{"compound": "CaInN", "space_group": "P4/nmm, #129", "method": "r2SCAN+rVV10", "theoretical density [g/cm³]": 5.19, "energy relative to competing phases [meV per atom]": 67, "cohesive energy per atom [eV/atom]": 3.95, "DOS at the Fermi level [per eV per atom]": 0.12}
{"compound": "AlGeSe", "space_group": "R-3m, #166", "method": "r2SCAN+rVV10", "formation energy per atom [eV/atom]": -0.58}
{"compound": "jeppeite (K₂Ti₆O₁₃)", "method": "HSE06 hybrid DFT", "computed direct band gap [eV]": 4.59, "experiment": "band gap 3.5 eV (powder)"}
{"compound": "Sm₂MgCu₂", "space_group": "P4/mbm, #127", "method": "r2SCAN meta-GGA", "bulk modulus B_0 [GPa]": 62}